clean silicon (001) 2×1 surface under an equibiaxial in-plane strain of −3.0%, reaction In (adatom) + Si (top layer) → In (top layer) + Si (adatom) (incorporation of an adatom), surface cell area 2.22 nm² by r2SCAN+rVV10 (remark: includes a rearrangement of the surface) => avg. In-substrate bond distance (adatom) 2.71 Å